* Mn$_{6}$Sn$_{4}$C (space group P6$_{3}$/mmc): DFT-PBE cell volume per atom 15.7 A^3/atom